At the PBEsol ΔSCF on HSE06 geometries level, an O atom (bonded to 2 Si at 1.59 to 1.60 Å with an angle of 138°; 4.8 Å from the defect's centre; 5.1 Å into the amorphous SiO2 from the interface at the Si face (0001) of 4H-SiC) at an O vacancy (charge 0; 2.3 Å into the amorphous SiO2 from the interface at the C face (000-1) of 4H-SiC) in a stack of nitrided SiO2 layer on the basal faces of 4H-SiC (remark: atoms' shifts narrowly missed their lab check; one small model of the interface) shows a ΔEB(O 1s) relative to the same atom in the defect-free system of -0.01 eV, an initial-state contribution to the O 1s core-level shift relative to the same atom without the defect of 0.02 eV and a final-state (screening) contribution to the O 1s binding energy shift relative to the same atom in the defect-free structure of -0.03 eV.
According to LAK ΔSCF on r²SCAN geometries, an O atom (neighbours Zn at 1.91 Å (which has 4 O), In at 2.06 Å (5 O), In at 2.14 Å (4 O); 3.15 Å from the defect) at an O vacancy (charge 0; the missing O was bonded to 1 In and 3 Zn; nearest metals In at 1.4 Å, Zn at 1.9 Å, Zn at 2.0 Å, Zn at 2.2 Å and Zn at 3.2 Å) in amorphous mixed oxide of indium, gallium and zinc in the atomic proportions 2:1:3 (remark: not checked against measurements; a learned potential made the glass) has an O 1s XPS binding energy shift vs. the mean over O atoms in the defect-free film of -0.34 eV.